DFT results

SnTiN₂Cl₂ in Pmm2 by SevenNet-0+D3(BJ) (machine-learned potential) => volume per atom 18.0 Å^3/atom